At the HISS level, the vacancy-germanium pair (VSi–GeSi) in 4H-SiC in P6₃mc, #186 (both defect sites at hexagonal (h) Si positions, net magnetization 3 μB in charge state -1 and 2 μB in charge state -2, with charge state -2 in a metastable structure) (remark: the spin is unsure; the pair isn't bound at some charges; such barriers missed their lab check, and real ones can be far lower) shows an electron capture barrier from Marcus theory (initial charge state -1) of 0.08 eV.

According to HSE06, Mo on Ga's site in β-Ga2O3 in C2/m (on the Ga site with 6 O neighbours at a mean 2.00 Å, net spin 2 μB at charge +1 and 3 μB at charge 0) (remark: the host also self-traps holes; such barriers missed their lab check, and real ones can be far lower) has a Marcus barrier for hole capture in charge state 0 of 1.17 eV.